compound & space group & system & method & remark & initial-state La 3d BE shift vs. pristine bulk (one atom at 2.9 Å from the defect center, lower-valued of 2 distinct environments there) [eV] & initial-state chemical shift of the lanthanum 3d binding energy, referenced to the perfect lattice, for the atom with the higher value of 2 distinct kinds lying 2.9 Å from the centre of the defect [eV] & initial-state La 3d BE shift vs. pristine bulk (one atom at 3.0 Å from the defect center, lower-valued of 2 distinct environments there) [eV] & initial-state chemical shift of the lanthanum 3d binding energy, referenced to the perfect lattice, for the atom with the higher value of 2 distinct kinds lying 3.0 Å from the centre of the defect [eV] & initial-state Al 2p BE shift vs. pristine bulk (one atom, 3.1 Å from defect center) [eV] & initial-state La 3d BE shift vs. pristine bulk (one atom, 3.8 Å from defect center) [eV] \\
\hline
rhombohedral LaAlO3 & R-3c & Mg on Al's site next to a vacancy of O, charge +1 & DFT (r2SCAN) & such values missed their lab check, which had only other elements & -0.01 & 0.12 & -0.12 & -0.05 & 0.27 & 0.26 \\